DFT results

YCu3AlTc3O12 in R-3, no. 148 by r2SCAN+U => V/N 10 Å³/atom